compound; symmetry; system; method; remark; result; observed
GaAlPAs; No. 156; ε_biax = +1% in the (0001) plane; DFT-LDA; -; "orientationally averaged effective hole mass (harmonic average) 0.203 m₀; strain energy 2.394 meV/atom; mean in-plane stress σ_∥ (positive = tensile) 1.824 GPa"; -
InGa3Sb2N6; No. 156; with the lattice vectors of InGa3Al2N6; GGA-PBEsol; -; "average nearest-neighbor distance 1.928 Å; avg. NN distance at the Sb site (4 neighbors) 2.125 Å"; -
Cu2CoSnSe4; No. 42; under uniaxial strain of +3% in the [001] direction; MACE-MPA-0 (machine-learned potential); -; "strain energy 1.999 meV/atom; stress along the uniaxial loading direction (positive for tension) 0.970 GPa"; -
Li2Mg4CoAu; No. 166; under uniaxial strain of +2.4% in the [0001] direction; MACE-MPA-0 (machine-learned potential); -; "strain energy 2.616 meV/atom; stress along the uniaxial loading direction (positive for tension) 1.996 GPa"; -
CdI2-type HfS2; -; +3.38% shear deformation between [1-100] and [11-20]; PBE+D3(BJ); -; calculated direct band gap 1.722 eV; -
Ba2ZrSnO6; No. 123; +1% biaxial (001) strain at constant perpendicular cell length; rigid-ion Morse (force field); without LO-TO splitting; highest optical phonon frequency at Γ 789 cm⁻¹; -
4H-ZnS; -; +1.5% biaxial (0001) strain at constant perpendicular cell length; GGA-PBEsol; -; m_e* 0.16 m₀; unstrained ZnS (hexagonal (C6v)): electron mass = 0.28 m_e (single crystal)
CdZn3S4; No. 156; -; GGA-PBEsol; -; "elastic modulus C33 140.5 GPa; elastic modulus C44 23.28 GPa; ν_VRH 0.329; aggregate compressional wave velocity V_P 4.990 km/s; polycrystalline transverse sound velocity 2.520 km/s; elastic-constant Debye temperature T_D 307.3 K"; -
Hf2PbSiO8; No. 119; -; GGA-PBEsol; without LO-TO splitting; highest optical phonon frequency at Γ 924 cm⁻¹; -
HfSSe; -; sheet; r2SCAN+SOC; -; formation energy from the elements -1.45 eV atom⁻¹; -
CdSiSb2; No. 123; -; GGA-PBEsol; -; "density ρ 7.025 g/cc; average nearest-neighbor distance 3.025 Å; lattice constant a 3.457 Å; lattice constant c 7.596 Å; avg. NN distance at the Cd site (14 neighbors) 3.391 Å"; -
SrFe2HfO6; No. 146; ε_biax = +3% in the (0001) plane; optB88-vdW; -; net spin moment 0.00 μB per atom; -
HfSiCSn; R3m; -; r2SCAN+rVV10; -; "density ρ 8.156 g/cc; average nearest-neighbor distance 2.206 Å; lattice constant a 3.137 Å; lattice constant c 24.17 Å; mean first-shell distance at the Hf site 2.782 Å"; -
HfNbS4; -; sheet, in-plane strain: -1%, biaxial; CHGNet 0.3.0 (machine-learned potential); -; "strain energy 0.970 meV/atom; avg. in-plane σ_2D (tension > 0) -0.459 N/m"; -
Mg2GaAl3O8; No. 8; -; MACE-MPA-0 (machine-learned potential); -; "shear modulus (VRH average) 60.76 GPa; Hill Young's modulus E_H 163.0 GPa; ν_VRH 0.341; aggregate compressional wave velocity V_P 8.188 km/s; polycrystalline transverse sound velocity 4.022 km/s; elastic-constant Debye temperature T_D 617.4 K"; -
PdPtS2; R3m; -; DFT-LDA; -; "N(E) within ~0.2 eV of E_F 0.523 states/eV per atom; Fermi velocity averaged over the Fermi surface 6.117 10⁵ m/s"; -
WAs2; No. 12; with the lattice vectors of NbAs2; GGA-PBE; -; calculated energy band gap 0.00 eV; -
ScGaO3; No. 155; at p = 4 GPa; GLLB-SC; -; m_e* 0.45 m₀; -
HfW2TiSi4; No. 6; ε_biax = +0.5% in the (001) plane; GGA-PBEsol; -; "N(E) within ~0.2 eV of E_F 0.331 states/eV per atom; strain energy 0.635 meV/atom; mean in-plane stress σ_∥ (positive = tensile) 1.671 GPa"; -
SnGePb4; P3m1; -; GGA-PBEsol; -; N(E) within ~0.2 eV of E_F 0.224 states/eV per atom; -
Ca2Cd2AlAs; No. 174; ε_biax = +0.5% in the (0001) plane; GGA-PBEsol; -; "lattice constant a 7.473 Å; lattice constant c 8.633 Å; density ρ 4.855 g/cc; average nearest-neighbor distance 2.880 Å; distance from aluminum to the closest atom in its first coordination shell 2.740 Å; largest Al–ligand distance in the first coordination shell 3.153 Å"; -
YTiO3; No. 194; -; GGA-PBE; -; "N(E) within ~0.2 eV of E_F 0.506 states/eV per atom; spin polarization ratio near the Fermi energy 53.96 %; largest single-site spin moment (m_max) 0.293 μ_B"; YTiO3 (Pnma): ordered moment = 0.77 μB (powder, for Ti, low temperature, neutron diffraction)
TiMo2C3; P-6m2; -; SevenNet-l3i5 (machine-learned potential); -; atomic volume 10.4 Å^3/atom; -
AlB3P4; No. 44; -; PBE+D3(BJ); -; "density ρ 2.276 g/cc; average nearest-neighbor distance 1.912 Å; lattice constant a 3.342 Å; b lattice parameter 13.39 Å; lattice constant c 5.976 Å; mean first-shell distance at the P site 1.914 Å"; -